First-principles data

## TaNa3S4 in No. 161
DFT (PBE) results
bulk modulus: 14 GPa